Computed values

Q: What does mBEEF give for a HfPt$_{2}$(101) slab (I4/mmm, No. 139) (12.7 Å thick) (remark: doubtful: it includes the strain energy of another functional's geometry)?
A: The surface energy is 1.91 J/m².

Task: estimate the DFT-PBEsol result for an AuAgIn(110) slab (I4mm, No. 107) (10.1 Å thick).
Answer: surface energy 0.57 J/m²